Simulation summary

PBEsol predicts that Pb₂Zn₃S₂Se₃ (space group Imm2) has a density of 5.803 g/cm³, a mean distance to the nearest neighbour of 2.535 Å, a lattice constant a of 4.016 Å, a lattice constant b of 4.066 Å, a lattice constant c of 31.95 Å and a mean distance from the Pb site to its 4 nearest neighbours of 2.871 Å. HSE12 gives CaAgPb2 (space group P4/nmm) a lowest optical phonon at the zone centre (negative if imaginary) of 13.37 cm⁻¹. rVV10 gives C₁₃H₁₀N₄S₅ (space group C2) an energy of formation of 0.06 eV per atom. LDA gives La₂FeNiO₆ (space group R3̄) (remark: doubtful: the cells may be in different spin or electronic states, so their differences needn't come from the stated change) a net moment of 0.40 μB per atom. PET-OMat-S (machine-learned potential) predicts that IrCo4Ni2 (space group R3m) (remark: without LO-TO splitting) has a top optical phonon of 272 cm⁻¹. HISS gives Ru₄CoAu₄ (space group I4/mmm) (biaxial ε_∥ = -3.6%, (100) plane) (remark: doubtful: this method may have relaxed the cell to another structure than the given one) a volume of 15.7 Å³ per atom. HSE06 gives Mn₅Ga₂Si (space group I4/mmm) a density of states within about 0.4 eV of the Fermi level of 0.411 states/eV per atom and a largest spin moment on one atom of 4.405 μB. WC gives Co₃Ni₅ (space group Pmm2) (remark: doubtful: it includes the strain energy of another functional's geometry) an energy of formation of 0.00 eV per atom. optPBE-vdW gives SiH₄ (space group I4̄3m) (biaxial ε_∥ = -1.6%, (111) plane) (remark: doubtful) a hole mass (harmonic mean over directions) of 1.458 m_e. r2SCAN gives BiIrF₆ (space group R3̄) a volume of 14.9 Å³ per atom. PET-OMAD-S (machine-learned potential) gives Ga₂Mg₅Bi (space group I4/mmm) (biaxial ε_∥ = -0.8%, (001) plane) a volume of 21.4 Å³ per atom. r2SCAN gives Cd₆SnS₃Se₄ (space group Cm) a density of states within about 0.4 eV of the Fermi level of 0.052 states/eV per atom. LDA gives HfZrTi₂Pd₄Cu₄Ga₄ (space group I4̄2m) (under 7.5 GPa pressure) a density of states within about 0.4 eV of the Fermi level of 0.416 states/eV per atom. WC gives TiPtIn (space group P6₃/mmc) a density of states within about 0.2 eV of the Fermi level of 0.694 states/eV per atom. r2SCAN gives Na₃Mn₂BiO₆ (space group C2/m) a volume of 12.2 Å³ per atom. DD-r2SCANH gives beta-KrF2 (space group P42/mnm) a computed band gap of 8.30 eV. vdW-DF-C09 gives La₄IrO₇ (space group C2/m) (uniaxial strain ε = -4.5% along [010]) a density of states within about 0.4 eV of the Fermi level of 0.118 states/eV per atom. SOGGA gives Ga₆Al₂Se₅S₃ (space group P3m1) (remark: doubtful: it includes the strain energy of another functional's geometry) an energy of formation of -0.59 eV per atom. PBEsol gives Mo₂IrCo₂Pt₃ (space group Pmm2) a net moment of 0.43 μB per atom. SevenNet-l3i5 (machine-learned potential) gives Ca₂Pt (space group Fm3̄m) a lowest optical phonon at the zone centre (negative if imaginary) of 98.62 cm⁻¹. WC predicts that Sc₅Sb₄Se (space group I4/m) (at the lattice parameters of Sc₅Sb₄Te) has a density of states within about 0.2 eV of the Fermi level of 0.294 states/eV per atom. HISS predicts that C15 UAl₂ (uniaxial strain ε = +2% along [001]) has a net moment of 1.06 μB per atom. PBEsol predicts that Cd₅Hg₂S₇ (space group R3m) has a volume of 25.0 Å³ per atom. PBEsol gives MnPdGa2 (space group P4/mmm) (remark: not the ground state; without LO-TO splitting) a top optical phonon of 245 cm⁻¹. PBEsol predicts that LiSeO₄ (space group P1̄) has a static permittivity of 6.5. LDA predicts that YZnSn₂ (space group P4/nmm) has a density of states within about 0.2 eV of the Fermi level of 0.419 states/eV per atom. r2SCAN predicts that BaSnHf2O6 (space group Pmm2) (remark: doubtful) has a hole mass (harmonic mean over directions) of 2.094 m_e. optB86b-vdW gives FePd₂PtNi₄ (space group Pmmm) (at the lattice parameters of FeCo₂PtNi₄) a density of states within about 0.2 eV of the Fermi level of 1.163 states/eV per atom, a spin polarisation near the Fermi level of -45.63 % and a largest spin moment on one atom of 2.795 μB. r2SCAN gives NaMg₅ (space group P6/mmm) a bulk modulus of 27 GPa. r2SCAN gives GdNi₂Ge₂ (space group I4/mmm) a density of states within about 0.2 eV of the Fermi level of 0.643 states/eV per atom, a spin polarisation near the Fermi level of -19.33 % and a largest spin moment on one atom of 6.835 μB. PBEsol gives Au5AgSb (space group P4/mmm) (-1.5% biaxial strain in the (100) plane) a computed band gap of 0.00 eV. PBEsol predicts that NiAg₄Al₅ (space group P3m1) (biaxial ε_∥ = -2%, (0001) plane) has a computed band gap of 0.00 eV.